HSE06 run on Ag2B2S3Se in P1, P1 order with 40% unlike pairs (remark: doubtful: a label or description may not fit the structure that was computed) finished: total energy minus that of the C2 configuration in which 46% of pairs are unlike = 3.082 meV per atom